| Formula | System | Method | Anion switching displacement relative to the cations (mean) [Å] | Effective charge of an anion over its travel [e] |
|---|---|---|---|---|
| wurtzite Al0.67Sc0.33N in which Hf replaces 8.33% of the cations and C replaces 8.33% of the anions | unstressed, one Al28Sc16Hf4C4N44 SQS, uniform polarity inversion across the flat-layer hexagonal state | r²SCAN+rVV10 | 0.886 | -3.11 |
| polar orthorhombic (Pca21) HfO2 with Al on 6.25% of the cation sites and Ta on 6.25% of the cation sites | uniform switching through the tetragonal structure, (001) film, ε_biax = -2%, one quasirandom Hf28Al2Ta2O64 cell | r²SCAN+rVV10 | 0.555 | -2.03 |